Computed values

Within r2SCAN meta-GGA, Co substituting for Si at the Σ3 (112)[1-10] symmetric tilt grain boundary in fluorite CoSi2 (2.89 solute atoms per nm²) is found to have a minimum Co-Co distance of 2.35 Å, a closest Co-Si approach of 2.38 Å, a Bader charge q_B of the Co impurity of 0.02 e and a Δδ_n (normal expansion, relative to clean GB) of -0.08 Å.